Computed values

According to r2SCAN+rVV10//rev-vdW-DF2, the reaction HfSi(s) + SiH4(g) → HfSi2(s) + 2 H2(g) (remark: not checked against measurements) has an E$_{elec}$(products) − E$_{elec}$(reactants) of -0.18 eV, a reaction Gibbs energy at 200 °C with all gaseous species at partial pressures of 1 bar of -0.71 eV, a reaction Gibbs energy at 300 °C with all gaseous species at partial pressures of 1 bar of -0.81 eV and a reaction Gibbs energy at 400 °C with all gaseous species at partial pressures of 1 bar of -0.91 eV.
At the harmonic transition-state theory on rev-vdW-DF2 level, the reaction MoCp2Cl2* + H* → MoCp2Cl* + HCl* on Mo(110) precovered with 11.4 H per nm² (1.75 nm² cell) (remark: this method missed its lab check on clean surfaces' barriers; an adsorbed state may be short-lived; a lower path, on which other bonds change too, may exist; only an estimate, as no saddle converged; may be too fast, as any rise to the separated fragments isn't counted) shows a log10(k$_f$/s⁻¹) at 200 °C, per site at unit coverages of -20.1, a log10(k$_f$/s⁻¹) at 300 °C, per site at unit coverages of -14.3 and a log10(k$_f$/s⁻¹) at 400 °C, per site at unit coverages of -10.2.
According to r2SCAN+rVV10, a w-AlN(0001) capacitor (Pt(111) electrodes, shorted, V = 0) (8 cation planes thick, fcc Pt strained to fit the film, abrupt single-domain model, with 1 N removed and 1 O added for each outermost cation at its top interface, polarized away from the top interface) (remark: not checked against measurements; an electrode reconstructed; an electrode reconstructed in the reference capacitor; includes any change in the interface's reconstruction) has an energy change from the stoichiometric interface, relative to N$_2$ and O$_2$ at 0 K, uncorrected of -3.18 eV per N replaced.
At the ωB97X-D3(BJ) level, gaseous Mo(NH2NH)I3 shows an electric dipole magnitude of 6.05 D.